Computed values

At the r²SCAN level, tantalum niobium phosphide (Ta<sub>3</sub>NbP<sub>8</sub>) in P1 shows a volume of 16.0 Å³ per atom.
At the rev-vdW-DF2 level, the (11-20) surface of Ti3TaC2N2 in R-3m (7.6 Å film) shows a work function of 3.85 eV.
At the r²SCAN+D4+SOC level, rock-salt BaPo (remark: doubtful: it includes the strain energy of another functional's geometry) shows a formation energy of -1.76 eV per atom.
At the rev-vdW-DF2 level, Ag<sub>2</sub>Se<sub>3</sub>STa<sub>2</sub>O<sub>14</sub> in Pm (remark: doubtful) shows a hole mass (harmonic mean over directions) of 4.987 m_e.
At the r²SCAN level, the (10-10) Pd<sub>6</sub>Ge<sub>2</sub>Sb surface in P-62m (6.2 Å film) shows a surface energy of 1.39 J/m².
According to HSE06, a niobium atom occupying a gold lattice site in A15 Ta<sub>3</sub>Au in Pm-3n (6.25% Nb) has a density of states within about 0.4 eV of the Fermi level of 0.818 states/eV per atom.
At the rVV10 level, Sb substituting for S (site 3 of 3) in TiPtS3Se in P3m1 (1 in 12) shows a substitution energy of 2.05 eV.
At the HSE06 level, As substituting for N (next to 6 Ta) in Ta2MoN3 in P-6m2 (1 in 12) shows a density of states within about 0.4 eV of the Fermi level of 0.239 states/eV per atom.
According to PBEsol, titanium cobalt germanide (TiCoGe) in P31m has a density of states within about 0.4 eV of the Fermi level of 0.781 states/eV per atom, a spin polarisation near the Fermi level of 2.29 % and a largest spin moment on one atom of 0.120 μB.
According to vdW-DF-C09, Lu2AuCu in Pmc21 has a density of states within about 0.4 eV of the Fermi level of 0.709 states/eV per atom.
According to HSE06+D3(BJ), neutral sulfur on the platinum site in titanium platinum sulfide (TiPtS<sub>4</sub>) in P-3m1 (36-atom cell, from the pure elements) (remark: doubtful: it includes the strain energy of another functional's geometry) has a formation energy of 2.98 eV.
According to HSE06, a neutral I vacancy in BaSn2F5I in Pmma (36-atom cell, from the pure elements) (remark: doubtful: it includes the strain energy of another functional's geometry) has a formation energy of 3.12 eV.